{"compound": "(010)-oriented monoclinic Ga₅P₃As₂ surface", "space_group": "#8", "system": "7.8 Å thin film", "method": "PBEsol", "IP [eV]": 5.20}
{"compound": "tetragonal cesium rubidium calcium arsenide (CsRbCa₂As₂)", "space_group": "#99", "method": "HSE06", "computed Eg [eV]": 1.97}
{"compound": "(112̄0)-oriented rhombohedral LaAgSeTe surface", "space_group": "#166", "system": "9.5 Å thin film", "method": "r2SCAN", "electron affinity (EA) [eV]": 2.90}
{"compound": "trigonal MgAu₂ZnAl intermetallic", "space_group": "#156", "system": "(112̄0) face, 8.9 Å thin film", "method": "HSE06", "workfunction [eV]": 4.33}
{"compound": "Mg2Cd2PdPtCu6", "space_group": "R3m", "method": "vdW-DF2", "density of states within about 0.4 eV of the Fermi energy [states/eV per atom]": 0.295}
{"compound": "MnSn", "space_group": "P6/mmm", "system": "(10-11) surface, 10.6 Å film", "method": "optB86b-vdW", "magnetization M [μB/atom]": 1.31}
{"compound": "monoclinic scandium indium aluminum nitride (Sc₃InAl₂N₆)", "space_group": "#12", "system": "neutral aluminum monovacancy, supercell size: 36 atoms, reference: pure elements", "method": "PBEsol", "E_form [eV]": 7.58}
{"compound": "monoclinic Mg₁₂S₁₀TeSe", "space_group": "#5", "method": "PBEsol0", "computed Eg [eV]": 4.15}
{"compound": "rhombohedral TiCuNi₄ intermetallic", "space_group": "#160", "method": "r2SCAN", "density [g/cm³]": 8.260, "mean nearest-neighbor separation [Å]": 2.430, "cell length a [Å]": 4.624, "c [Å]": 11.28, "average bond length from Cu to its 6 closest atoms [Å]": 2.305, "average bond length from Ni to its 6 closest atoms [Å]": 2.408}
{"compound": "thortveitite-type scandium digermanate", "system": "copper on the germanium site, 25% Cu doping", "method": "r2SCAN", "total magnetization of the cell [μ_B]": 3, "largest single-site spin moment (m_max) [μ_B]": 1.089}
{"compound": "tetragonal Sr₃Mg₂ intermetallic", "space_group": "#123", "system": "(110) face, 11.8 Å thin film", "method": "AM05", "density of states within about 0.2 eV of the Fermi energy [states/eV per atom]": 0.870}
{"compound": "tetragonal Ba₃InSe₄Cl", "space_group": "#140", "system": "neutral barium monovacancy (14-fold site), supercell size: 36 atoms", "method": "DD-PBE0", "computed largest gap near EF [eV]": 2.830, "total magnetization of the cell [μ_B]": 2, "largest single-site spin moment (m_max) [μ_B]": 0.192}